Computed values

Crystal, Symmetry, System, Theory, Quadrupole coupling constant CQ(²⁷Al) [MHz], Spin-up minus spin-down electron count in the atom's Voronoi cell [electrons]
alpha-aluminium oxide, R-3c, "substitutional Fe on the Al site (Fe_Al), charge -2, spin 3/2, about C3 symmetry, nucleus: Al with 6 O at 1.89 to 1.93 Å, 2.77 Å from the atom with the most spin", DD-PBE0 on HSE06 geometries, 1.41, 0.001